Calculated properties

r²SCAN run on RuMgSi2O6 (C2/m) finished: effective mass of electrons = 2.84 mₑ